With TASK, we obtain for Br2 Ca1 H4 O2 (C2/m, #12) a calculated band gap of 7.43 eV.
Calculations on RbNa2BN2 (I4/mmm) with DFT (PBEsol) (remark: without LO-TO splitting) yield a top zone-centre optical mode of 1649 cm^-1.
With PET-OMAD-S+D3(BJ) (machine-learned potential), we obtain for kesterite Cu2ZnGeS4 (I-4) (+3% biaxial strain in the (100) plane) a lowest q = 0 optical phonon frequency ν_opt (minus sign if imaginary) of 75.45 cm^-1.
Calculations on Br1 Cl3 I4 Sr4 (P1, #1) with DFT-LDA (remark: doubtful: it includes the strain energy of another functional's geometry) yield a ΔH_f of -2.46 eV per atom.
Calculations on SrLa2SnO6 (R3) with DFT (PBEsol) yield an atomic volume of 15.5 Å3/atom.
With DFT-LDA, we obtain for Tl2SCl4IBr (I4mm) a ΔH_f of -0.70 eV per atom.
Calculations on Mo1 Si2 W1 (P4mm, #99) with MS-B86bl yield a ΔH_f of -0.30 eV per atom.
With PBEsol+DMFT, we obtain for Ge2 Ir1 La1 Pd1 (I-4m2, #119) a largest long-lived d-shell local moment in the paramagnetic state of 0.044 μ_B, a max. d-shell μ_inst of 0.770 μ_B and a mass enhancement m*/m of 1.008.